First-principles data

compound, system, method, remark, "ICOHP_avg before modification (unbroken backbonds to Ir neighbors, lifted surface Ir coordinated to 4 added O) [eV]", "post-modification mean ICOHP of intact back-bonds to Ir, for lifted surface Ir bonded to 4 added O [eV]"
clean Ir(111) surface after uptake of 23.6 O atoms/nm², 0.76 nm² cell, r2SCAN+rVV10, "a rebuilt layer, which a real surface needn't reach; from a provisional projection; r2SCAN+rVV10's magnetism here may be an artefact", -1.57, -1.43